| Crystal | Space group | Functional | Remark | Result |
|---|---|---|---|---|
| Ir2FeGa | Fm-3m, cubic | r2SCAN | - | absorption cross section per unit volume of a small sphere in water from 400 to 700 nm 8.7 μm²/μm³; absorption cross section per unit volume of a small sphere in water from 700 to 1350 nm 4.1 μm²/μm³ |
| Ag5Zn6 | Immm, orthorhombic | r2SCAN | - | imaginary part of the dielectric constant due to interband transitions at 0.5 eV 114; imaginary part of the dielectric constant due to interband transitions at 0.75 eV 50; imaginary part of the dielectric constant due to interband transitions at 1 eV 34; imaginary part of the dielectric constant due to interband transitions at 1.25 eV 27; imaginary part of the dielectric constant due to interband transitions at 1.5 eV 17; imaginary part of the dielectric constant due to interband transitions at 2 eV 10 |
| C10H6BrN3S | P-1 | r2SCAN+rVV10 shifted to the HSE06 gap | - | energy at which direct absorption first reaches 1 per micrometre 3.29 eV; calculated absorption onset relative to the band gap 0.06 eV; energy at which direct absorption first reaches 10 per micrometre 3.41 eV; coefficient of direct absorption for 589 nm light 0.00 per μm; ideal solar conversion efficiency of a 0.5 micron thick PV cell without phonon-assisted absorption 2.1 % |
| Cs2ThBr6 | P-3m1, trigonal | r2SCAN+rVV10 | - | volume 37.6 Å^3/atom |
| Mn3Ta2S8 | Pbam, orthorhombic | r2SCAN | - | m(Ta) -0.21 μB |
| Fr2Rb3AtO6 | C2/m, monoclinic | r2SCAN | - | hole effective mass along [101] 5.5 m0; hole effective mass along [10−1] 9.0 m0; hole effective mass along b 19 m0 |
| ordered Sr0.5Ca0.5PdAs | P-3m1, trigonal | r2SCAN | - | plasma frequency ωp 4.88 eV; RMS Fermi velocity 5.51 ×10⁵ m/s; product of electrical resistivity ρ and carrier mean free path λ 15.0 ×10⁻¹⁶ Ω m²; smallest intraband plasma frequency 1.22 eV; largest principal plasma frequency 5.91 eV; resistivity–mean free path product along the best axis 10.9 ×10⁻¹⁶ Ω m² |
| Te2Br | Pnma | r2SCAN+rVV10 | - | C11 25.1 GPa; C12 9.7 GPa; C13 12.8 GPa; C22 70.0 GPa; C23 22.8 GPa; C33 33.4 GPa |
| C6H9N3O2 | P21, monoclinic | r2SCAN with spin–orbit coupling | - | SOC-induced valence-band spin splitting 0.00 meV; conduction band spin-splitting energy 0.00 meV |
| SrNiPdZn | R3m | r2SCAN | - | bare Drude plasma energy 4.91 eV; minimum unscreened plasma energy over polarizations 3.48 eV; lowest plasmon excitation energy 6.27 eV; plasmonic quality factor −ε1/ε2 at 633 nm 0.30; solar absorptivity of the opaque material 41 %; visible light transmission (VLT) through a 10 nm film 35 % |
| C7H7MnN7O | Cc | r2SCAN+rVV10 | - | manganese electric field gradient (Vzz) -1.98 ×10²¹ V/m²; electric field gradient asymmetry η at the manganese nucleus 0.79; Mn NQCC (absolute value) 15.8 MHz; frequency of the uppermost Mn NQR line 4.33 MHz; oxygen electric field gradient (Vzz) -16.1 ×10²¹ V/m²; electric field gradient asymmetry η at the oxygen nucleus 0.12 |
| Sr2Pd3 | Immm | r2SCAN | - | L* value 74; CIE 1976 a* coordinate -1; CIELAB b* (+ yellow, − blue) -1; chroma C* 1 |
| Pr5Sn3 | P63/mcm, hexagonal | r2SCAN | 4f levels left out | DOS(EF) (with SOC) 0.77 per eV per atom |
| aluminum oxyfluoride (AlOF) | P41212, tetragonal | r2SCAN | - | E(VB) − E(VB−1) 0.22 eV |
| AgBi(SeO4)2 | I-4 | r2SCAN | - | E(VB) − E(VB−1) 0.29 eV |
| YBiRu2O7 | Imma, orthorhombic | r2SCAN shifted to the HSE06 gap | - | long-wavelength refractive index 3.21; electronic part of the relative permittivity (εel) 10.3; n(589 nm) 2.39; static electronic birefringence 0.264; refractive-index anisotropy at 589 nm 0.531; energy at which direct absorption first reaches 1 per micrometre 1.56 eV |